Calculated properties

sodium calcium tantalum oxide NaCa2TaO5 (Immm, No. 71) by r²SCAN+D3(BJ)-ATM => enthalpy of formation -3.02 eV/atom
WSTe (P-3m1), +2.4% biaxial strain in the (0001) plane by PET-MAD-S 1.6+D3(BJ) (machine-learned potential) => average volume per atom 22.3 Å^3/atom
HfZrN2 (P-3m1) by SevenNet-0 (machine-learned potential) => average volume per atom 12.0 Å^3/atom
Ge4SeTe3 (P4/mmm) by PBEsol => bulk modulus K 57 GPa
magnesium cadmium zinc selenide Mg3Cd2ZnSe6 (P3m1, No. 156) by HSE06 => computed minimum direct band gap 2.120 eV
Mg2Hg2Te3Se (Cm) by SevenNet-0 (machine-learned potential) => Hill-averaged shear modulus G_H 11.39 GPa, isotropic Young's modulus in the Voigt–Reuss–Hill (VRH) scheme 30.94 GPa, maximum zone-centre vibrational frequency of the computational cell 261.5 cm-1, ΔH_mix relative to MgHgSe2 (Cm) and MgHgTe2 (Cm) -8.316 meV atom⁻¹, Poisson's ratio (Voigt–Reuss–Hill average) 0.358, longitudinal wave velocity of the polycrystalline aggregate 3.026 km s⁻¹
intermetallic TaVPt6 (Cmmm, No. 65) by r2SCAN => DOS within ~0.4 eV of E_F 0.627 states/eV per atom, DOS spin polarization near E_F 27.13 %, maximum zone-centre vibrational frequency of the computational cell 195.8 cm-1, largest on-site spin moment 1.519 μ_B, ΔH_mix relative to VPt3 (I4/mmm) and TaPt3 (I4/mmm) -1.011 meV atom⁻¹
zirconium vanadium carbide ZrVC (Cmmm, No. 65) by PET-MAD-S 1.6 (machine-learned potential) => lowest zone-center optical phonon frequency (negative if imaginary) 50.29 cm-1
ordered BaSe0.25Te0.75 (Pmmm, No. 47), (001)-plane biaxial strain: -0.8% by PBEsol => average volume per atom 39.8 Å^3/atom
rhodium copper indium boride Rh2CuInB (P4/mmm, No. 123) by PBEsol (remark: without LO-TO splitting) => top zone-centre optical mode 599 cm-1
intermetallic In2SnPb (I-4m2, No. 119) by LDA => lowest zone-center optical phonon frequency (negative if imaginary) 56.07 cm-1
ZrTi2N3 (R32) by MACE-MPA-0 (machine-learned potential) => lowest zone-center optical phonon frequency (negative if imaginary) 160.7 cm-1